DFT results

Pd7In (space group I4/mmm), Pd interstitial; DFT (r2SCAN) (remark: with the framework broken); interstitial palladium binding energy -3.63 eV
CuGa5O8 (space group F-43m), interstitial Pd; DFT (r2SCAN) (remark: with the framework broken); interstitial palladium binding energy -3.91 eV
IrN2 (space group P21/c), interstitial Pd; DFT (r2SCAN) (remark: with the framework broken); interstitial palladium binding energy -9.05 eV
YAl3N4 (space group Cm), Pd interstitial; DFT (r2SCAN) (remark: with the framework broken); interstitial palladium binding energy -1.77 eV
YMg4Pd (space group Pmma), Pd interstitial; DFT (r2SCAN); interstitial palladium binding energy 1.00 eV; effective volume of one added palladium atom 12.3 Å³; Pd-induced change in net cell magnetic moment (one atom added) 0.00 Bohr magnetons